Simulation summary

m-zirconia, Fe incorporated on the Zr sublattice (Fe_Zr), charge 0, spin 2, about C1 symmetry, nucleus: Fe with 6 O at 1.82 to 2.31 Å, part of the defect and with the most spin by HSE06 (remark: transition-metal guests' couplings missed their lab check; the ground state is unsure; the orbital term is left out, and may be large) → principal component of the ⁵⁷Fe hyperfine tensor (smallest in absolute value) -9.55 MHz, principal component of the ⁵⁷Fe hyperfine tensor (second largest in magnitude) -17.7 MHz, ⁵⁷Fe HFC tensor eigenvalue of greatest magnitude -18.9 MHz, ⁵⁷Fe Fermi contact hyperfine term due to core spin polarization -32.2 MHz
wurtzite gallium nitride, Fe interstitial defect (Fe_i), charge +3, spin 5/2, about C3v symmetry, nucleus: Fe with 3 N at 1.94 Å and 6 Ga at 2.43 to 2.54 Å, part of the defect and with the most spin by HSE06 (remark: transition-metal guests' couplings missed their lab check; the orbital term is left out, and may be large) → principal component of the ⁵⁷Fe hyperfine tensor (smallest in absolute value) -13.5 MHz, principal component of the ⁵⁷Fe hyperfine tensor (second largest in magnitude) -13.5 MHz, ⁵⁷Fe HFC tensor eigenvalue of greatest magnitude -14.9 MHz, ⁵⁷Fe Fermi contact hyperfine term due to core spin polarization -25.3 MHz